Li3Ni3VO8 [R-3m] / r2SCAN / maximum local spin moment: 1.230 μB
ordered Si0.5Ge0.5O2 [I4_1md], under uniaxial strain of +2% in the [001] direction / PBEsol / V/N: 9 Å^3/atom
monoclinic Ba2BiSbO6 / r2SCAN / ΔE (vs. Fm-3m phase): -7.82 meV atom⁻¹
ordered Cu3Al0.5Ga0.5 [Pmm2] / PBE (remark: doubtful: it includes the strain energy of another functional's geometry) / formation enthalpy: -0.1 eV/atom
Li2GeO3 [Cmc21], +0.5% biaxial strain in the (010) plane / r2SCAN / total energy per atom referenced to zero strain: 0.248 meV atom⁻¹ / mean in-plane stress (negative in compression): 0.751 GPa
Ta2CN [P-6m2], +2.4% [0001] uniaxial strain, lateral dimensions fixed / PBE / mean nearest-neighbor separation: 2.270 angstrom / distance from carbon to the closest atom in its first coordination shell: 2.263 angstrom / longest C bond length in the first coordination shell: 2.263 angstrom
InB3P4 [P-43m] / RPBE+D3 / formation enthalpy: 0.0 eV/atom
ordered Ta0.5Nb0.5C [P-6m2] / PET-OMat-S (machine-learned potential) / formation enthalpy: -0.2 eV/atom
PdSeO3, ultrathin sheet, -1.5% in-plane biaxial strain / r2SCAN (remark: doubtful: it includes the strain energy of another functional's geometry) / total energy per atom referenced to zero strain: 2.200 meV atom⁻¹
PdPtSn8 [C222], -1.5% uniaxial strain along [100] / r2SCAN / V/N: 24 Å^3/atom
SbNbO4 [Pna2_1], -0.5% biaxial strain parallel to (001) / PBEsol (remark: without LO-TO splitting) / highest Γ-point phonon frequency: 882 cm^-1
rutile IrO2, under uniaxial strain of +2% in the [001] direction / PET-OMAD-S (machine-learned potential) (remark: without LO-TO splitting) / highest Γ-point phonon frequency: 769 cm^-1 [expt.: unstrained IrO2 (rutile, P42/mnm): highest zone-centre phonon 752 cm⁻¹ (A1g, highest of Raman-active modes only, Raman scattering)]